Calculated properties

formula	space group	method	calculated E_gap [eV]
monoclinic LiScAs2O7	C2, monoclinic	HSE06	5.90